DFT results

At the r2SCAN+U level, MgTiO2 (C2) shows a largest atomic moment of 1.25 μB, a magnetisation of 0.00 T and a lead of parallel spins over the best other order of -117 meV per magnetic atom.

According to r2SCAN+U, Cr(BF4)F2 (P-1) has a largest atomic moment of 2.40 μB, a magnetisation of 0.00 T and a lead of parallel spins over the best other order of -10 meV per magnetic atom.

At the r2SCAN+U level, CeFeInCl6 (P4_2nm) (remark: the magnetic order is undecided) shows a largest atomic moment of 3.64 μB, a magnetisation of 0.22 T and a lead of parallel spins over the best other order of 0.0 meV per magnetic atom.

According to r2SCAN, ZnRu2O5 (P6_3/mmc) has a largest atomic moment of 1.04 μB, a magnetisation of 0.00 T, a size of the spin polarisation at Fermi level of 0.00 % and a lead of parallel spins over the best other order of -6 meV per magnetic atom.

According to r2SCAN+U, CoScZrO5 (P4mm) has a largest atomic moment of 2.79 μB, a magnetisation of 0.00 T and a lead of parallel spins over the best other order of -223 meV per magnetic atom.

According to r2SCAN, CuNiF7 (Imma) has a largest atomic moment of 1.13 μB, a magnetisation of 0.00 T and a lead of parallel spins over the best other order of -28 meV per magnetic atom.

According to PBEsol, LuFeC (P4_2/mmc) has a largest atomic moment of 1.08 μB, a magnetisation of 0.00 T, a size of the spin polarisation at Fermi level of 0.00 % and a lead of parallel spins over the best other order of -12 meV per magnetic atom.

At the r2SCAN+rVV10 level, Fe2SeS2 (P1) (remark: the magnetic order is undecided) shows a largest atomic moment of 3.29 μB, a magnetisation of 0.01 T, a size of the spin polarisation at Fermi level of 15 % and a lead of parallel spins over the best other order of -271 meV per magnetic atom.

According to r2SCAN, Fe2Co4NiBe (P4/mmm) has a largest atomic moment of 2.94 μB, a magnetisation of 1.71 T, a size of the spin polarisation at Fermi level of 50 % and a lead of parallel spins over the best other order of 61 meV per magnetic atom.

At the r2SCAN+rVV10 level, Mo2OBr2Cl4 (P-1) shows a largest atomic moment of 0.61 μB, a magnetisation of 0.00 T and a lead of parallel spins over the best other order of -75 meV per magnetic atom.

According to r2SCAN+rVV10, Co2GaTaS6 (I-4m2) (remark: the magnetic order is undecided) has a largest atomic moment of 0.44 μB, a magnetisation of 0.03 T, a size of the spin polarisation at Fermi level of 50 % and a lead of parallel spins over the best other order of 0.0 meV per magnetic atom.

According to r2SCAN+U, MnGeBO5 (Cmme) has a largest atomic moment of 3.42 μB, a magnetisation of 0.00 T and a lead of parallel spins over the best other order of -33 meV per magnetic atom.

According to r2SCAN+U, Sr2LaCoO5 (Pna2_1) has a largest atomic moment of 2.77 μB, a magnetisation of 0.00 T and a lead of parallel spins over the best other order of -6 meV per magnetic atom.

At the r2SCAN level, Y6Fe3Ni (Amm2) (remark: the magnetic order is undecided) shows a largest atomic moment of 2.70 μB, a magnetisation of 0.21 T, a size of the spin polarisation at Fermi level of 35 % and a lead of parallel spins over the best other order of 0.0 meV per magnetic atom.

According to r2SCAN, FePd2Au (P4/mmm) has a largest atomic moment of 3.43 μB, a magnetisation of 0.75 T, a size of the spin polarisation at Fermi level of 40 % and a lead of parallel spins over the best other order of 13 meV per magnetic atom.

According to r2SCAN+U, LiNiO2 (I4_1/amd) has a largest atomic moment of 0.98 μB, a magnetisation of 0.00 T and a lead of parallel spins over the best other order of -7 meV per magnetic atom.

According to HSE06, βII-Li2MnSiO4 has a largest atomic moment of 4.09 μB, a magnetisation of 0.00 T and a lead of parallel spins over the best other order of -6 meV per magnetic atom.

According to r2SCAN+U, VW2O6 (P4_2/mnm) (remark: the magnetic order is undecided) has a largest atomic moment of 1.76 μB, a magnetisation of 0.58 T, a size of the spin polarisation at Fermi level of 100 % and a lead of parallel spins over the best other order of 2 meV per magnetic atom.

At the r2SCAN level, TcMn4OsZn2C (Pmmm) shows a largest atomic moment of 3.04 μB, a magnetisation of 1.23 T, a size of the spin polarisation at Fermi level of 24 % and a lead of parallel spins over the best other order of 43 meV per magnetic atom.

According to r2SCAN+U, Sr2LaMnGeF5 (P63mc) has a largest atomic moment of 3.96 μB, a magnetisation of 0.00 T and a lead of parallel spins over the best other order of -61 meV per magnetic atom.

At the r2SCAN level, Li3O (Pm-3m) shows a largest atomic moment of 0.14 μB, a magnetisation of 0.18 T and a size of the spin polarisation at Fermi level of 34 %.

According to r2SCAN+rVV10, Y2CoSe2F4 (P3m1) has a largest atomic moment of 2.27 μB, a magnetisation of 0.00 T, a size of the spin polarisation at Fermi level of 0.00 % and a lead of parallel spins over the best other order of -144 meV per magnetic atom.

According to r2SCAN, LaMnNi2 (Cmcm) has a largest atomic moment of 3.55 μB, a magnetisation of 0.00 T, a size of the spin polarisation at Fermi level of 0.00 % and a lead of parallel spins over the best other order of -5 meV per magnetic atom.

At the r2SCAN level, MoNi4P (C2/m) (remark: the magnetic order is undecided) shows a largest atomic moment of 0.61 μB, a magnetisation of 0.16 T, a size of the spin polarisation at Fermi level of 13 % and a lead of parallel spins over the best other order of 3 meV per magnetic atom.